Calculated properties

Within PBE, AuNaTe (#194) is found to have an energy of formation of -0.54 eV per atom.